Mg₂As₂O₇ (space group C2/m), at 15 GPa / HSE06+BSE / EB of the lowest-lying direct exciton 0.913 eV / E_opt (first bright exciton) 5.293 eV / BSE refractive index at 589 nm 1.782
Ba₂GaNbO₆ (space group Fm3̄m), -1.5% biaxial strain in the (111) plane / HSE06+BSE / EB of the lowest-lying direct exciton 0.789 eV / BSE refractive index at 589 nm 2.269
fluorite-type SrCl₂, -2.4% uniaxial strain along [110] / G0W0+BSE / EB of the lowest-lying direct exciton 0.760 eV / BSE refractive index at 589 nm 1.779 [measured: unstrained SrCl2 (Fm-3m): refractive index 1.65 (at 589 nm)]
AlB2N3 (space group Cm) / HSE06+BSE / EB of the lowest-lying direct exciton 0.373 eV / E_opt (first bright exciton) 4.217 eV / BSE refractive index at 589 nm 2.302
LiNbO3-type MgTiO3 (space group R3c) / G0W0+BSE / EB of the lowest-lying direct exciton 1.060 eV / E_opt (first bright exciton) 5.147 eV / BSE refractive index at 589 nm 2.111 [measured: MgTiO3 (geikielite (hexagonal), R-3): refractive index 2.19 (mean index)]
beta-SrGeP₂O₈ / HSE06+BSE / EB of the lowest-lying direct exciton 1.215 eV / BSE refractive index at 589 nm 1.745
gamma-P₃N₅ (space group Imm2), at 4 GPa / HSE06+BSE / EB of the lowest-lying direct exciton 0.509 eV / BSE refractive index at 589 nm 2.294
RbI (space group F4̄3m) / HSE06+BSE / EB of the lowest-lying direct exciton 1.329 eV / E_opt (first bright exciton) 3.534 eV / BSE refractive index at 589 nm 1.735 [measured: RbI (Fm-3m): refractive index 1.647 (single crystal, at 589 nm, 298 K); RbI (phase not stated): exciton binding energy 0.58 eV (10 K)]